When Pd$_5$PtAg$_2$ in P2/m is calculated with HISS, the theoretical band gap is 0.0 eV.

When Ca$_3$Sb$_2$S$_4$Te$_2$ in R$\bar{3}$m (+0.75% biaxial strain in the (0001) plane) is calculated with HSE06+D3(BJ), the theoretical band gap is 1.3 eV.